At the DFT-r2SCAN level, RuSi (space group Pm-3m, No. 221) ((110)[001] shear at a constant hydrostatic pressure of 4 GPa, other stress components relaxed, stress and strain relative to the hydrostatic state) (remark: past the first instability in r2SCAN) shows a shear-induced dilatation at 14% shear strain of 1.6 %, a shear-induced dilatation at 17.5% shear strain of 2.3 %, a shear-induced dilatation at 21% shear strain of 3.2 %, a shear-induced dilatation at 24.5% shear strain of 4.2 %, a shear-induced dilatation at 28% shear strain of 5.1 % and a shear-induced dilatation at 31.5% shear strain of 6.2 %.
At the DFT-r2SCAN level, an ordered alloy formed by replacing 1 out of every 16 Cu atoms with Bi in Cu (space group Fm-3m, No. 225) (Cu15Bi, no net charge, symmetry Im-3m, stretched along [110], other stresses zero) shows a ΔV/V0 at 1% tensile strain of 0.2 %, a ΔV/V0 at 2.5% tensile strain of 0.6 %, a ΔV/V0 at 5% tensile strain of 0.9 %, a ΔV/V0 at 6.2% tensile strain of 1.1 %, a ΔV/V0 at 6.9% tensile strain of 1.1 % and a ΔV/V0 at 7.5% tensile strain of 1.1 %.
At the DFT-r2SCAN level, TaSi2 (space group P6222, No. 180) (C40-type, sheared along [01-10] on the (0001) plane, remaining stresses relaxed to zero) shows a shear-induced dilatation at 18.8% shear strain of 1.0 %, a shear-induced dilatation at 19.2% shear strain of 1.1 %, a shear-induced dilatation at 20.1% shear strain of 1.2 % and a shear-induced dilatation at 21% shear strain of 1.4 %.
At the DFT-r2SCAN level, Al2Pt (space group Fm-3m, No. 225) (CaF2-type lattice under a superposed triaxial tension of 2 GPa, sheared in the (001) plane in the [110] direction, other stresses relaxed, referenced to the hydrostatic state) (remark: past the first instability in r2SCAN) shows a shear-induced dilatation at 14% shear strain of -0.3 %, a shear-induced dilatation at 17.5% shear strain of -0.5 %, a shear-induced dilatation at 21% shear strain of -0.9 %, a shear-induced dilatation at 24.5% shear strain of -1.3 %, a shear-induced dilatation at 28% shear strain of -1.7 % and a shear-induced dilatation at 31.5% shear strain of -2.1 %.
According to DFT-r2SCAN, GaSb (space group F-43m, No. 216) (uniaxial tension along [100] superimposed on a constant hydrostatic tensile stress of 2 GPa, other stress components relaxed, stress and strain relative to the hydrostatic state) has a ΔV/V0 at 15% tensile strain of 9.2 %, a ΔV/V0 at 17.5% tensile strain of 11.0 %, a ΔV/V0 at 20% tensile strain of 12.9 %, a ΔV/V0 at 22.5% tensile strain of 14.6 %, a ΔV/V0 at 25% tensile strain of 16.2 % and a ΔV/V0 at 27.5% tensile strain of 17.8 %.
According to DFT-r2SCAN, NbN (space group Fm-3m, No. 225) (isotropic in-plane tensile strain, (111) orientation, out-of-plane lattice spacing optimized) (remark: in r2SCAN the structure is unstable, or nearly so, even before it's strained) has a relative volume change at 12% biaxial strain of 9.0 %, a relative volume change at 12.9% biaxial strain of 9.0 %, a relative volume change at 14% biaxial strain of 8.6 % and a relative volume change at 16% biaxial strain of 2.5 %.
At the DFT-r2SCAN level, SiC (space group F-43m, No. 216) (stretched along [100] with all other stress components relaxed to a constant 8 GPa hydrostatic pressure, stress and strain in excess of their hydrostatic values) shows a ΔV/V0 at 30% tensile strain of 23.2 %, a ΔV/V0 at 32.5% tensile strain of 26.1 %, a ΔV/V0 at 35% tensile strain of 27.9 %, a ΔV/V0 at 37.5% tensile strain of 29.6 % and a ΔV/V0 at 40% tensile strain of 30.1 %.
At the DFT-r2SCAN level, TaAl3 (space group I4/mmm) (D022 structure, in biaxial tension in (110), equal strains in the plane, free along its normal) shows a relative volume change at 12% biaxial strain of 22.3 %.
According to DFT-r2SCAN, an ordered alloy formed by replacing 1 out of every 8 Ga atoms with Ge in GaAs (space group F-43m, No. 216) (Ga7GeAs8 (F-43m), uncharged cell, pure shear stress on (111) along [11-2], other stresses zero) has a shear-induced dilatation at 21% shear strain of -2.2 %, a shear-induced dilatation at 24.5% shear strain of -2.7 %, a shear-induced dilatation at 28% shear strain of -3.3 %, a shear-induced dilatation at 31.5% shear strain of -3.9 %, a shear-induced dilatation at 35% shear strain of -4.6 % and a shear-induced dilatation at 38.5% shear strain of -5.4 %.
At the DFT-r2SCAN level, BAs (space group F-43m, No. 216) (compressed along the [100] axis, cell otherwise free to relax) shows a (V − V0)/V0 at 24% strain in compression of -9.5 %, a (V − V0)/V0 at 26% strain in compression of -10.0 %, a (V − V0)/V0 at 28% strain in compression of -10.6 % and a (V − V0)/V0 at 30% strain in compression of -11.1 %.
According to DFT-r2SCAN, an ordered alloy with C on 1 of 8 Al sites in AlN (space group P63mc) (wurtzite structure, neutral Al7CN8 cell of symmetry Cm, in shear on (10-10) along [-12-10], other stresses relaxed) (remark: the cell distorts with no load, and only one orientation of that was followed) has a shear-induced dilatation at 19% shear strain of -1.3 %, a shear-induced dilatation at 21% shear strain of -1.8 % and a shear-induced dilatation at 24.5% shear strain of -4.4 %.
At the DFT-r2SCAN level, CdTe (space group F-43m, No. 216) (pure shear stress on the (111) plane in the [-1-12] direction) shows a shear-induced dilatation at 21% shear strain of -1.2 % and a shear-induced dilatation at 24.5% shear strain of -1.6 %.
According to r2SCAN+rVV10, P (space group Cmce) (black-phosphorus-type structure, axes a < c < b, in tension along [001], other stresses relaxed) has a ΔV/V0 at 1% tensile strain of 0.9 %, a ΔV/V0 at 2.5% tensile strain of 2.2 %, a ΔV/V0 at 5% tensile strain of 4.5 %, a ΔV/V0 at 7.5% tensile strain of 6.8 %, a ΔV/V0 at 10% tensile strain of 9.0 % and a ΔV/V0 at 12.5% tensile strain of 11.2 %.
According to DFT-r2SCAN, CuAl2 (space group I4/mcm) (C16 structure, in tension along [110], other stresses relaxed) (remark: past the first instability in r2SCAN) has a ΔV/V0 at 5% tensile strain of 2.2 %, a ΔV/V0 at 7.5% tensile strain of 3.5 %, a ΔV/V0 at 10% tensile strain of 5.0 % and a ΔV/V0 at 12.5% tensile strain of 6.4 %.